Simulation summary

According to HSE06, a neutral O vacancy in SrSbAsO6 (space group P312) (27-atom cell) has an average outward movement of the atoms coordinating the defect site of 0.025 angstrom and a maximum change in position of a host atom of 0.476 angstrom.